DFT results

compound & system & functional & remark & result \\
\hline
bare W(110) & tetrakis(ethylmethylamido)hafnium adsorbed on a full inhibitor layer of trimethoxy(propyl)silane (bound by Si(nPr)(OMe)3 → SiC5H13O2* + CH2O* + ½ H2; 2.0 per nm²), 1.48 nm² cell & transition-state theory on optB88-vdW//r²SCAN+rVV10 & not checked against measurements; with estimated vibrations & Arrhenius activation energy for molecular desorption (250 °C) 1.15 eV; log10(k_des/s⁻¹) for molecular desorption at 150 °C 6.7; log10(k_des/s⁻¹) for molecular desorption at 250 °C 9.4; log10(k_des/s⁻¹) for molecular desorption at 350 °C 11.1 \\
a-InGaZnO (In:Ga:Zn = 1:3:2) & Ga atom (bonded to 4 O at 1.82 to 1.87 Å), defect-free, quenched sample 2 & HSE06 on r²SCAN geometries & such values missed their lab check; a learned potential made the glass & C_Q(⁷¹Ga) -6.9 MHz \\
the gas-phase dissociation Mo(allyl) → Mo + allyl & - & r²SCAN-D4//ωB97X-D3(BJ) & not checked against measurements & BDE at 0 K 1.58 eV \\
m-HfO2(-111) fluorinated to 18.3 F atoms/nm² & one impact of a neutral 25 eV H atom, incident along the normal, on a line that passes 1.14 Å from F 1.0 Å above the top and 1.30 Å from Hf 0.5 Å below the top, slab at 0 K, depths below the host's highest atom, negative above it & r²SCAN molecular dynamics & one trajectory, not a mean & projectile kinetic energy at 42.8 fs 20.54 eV \\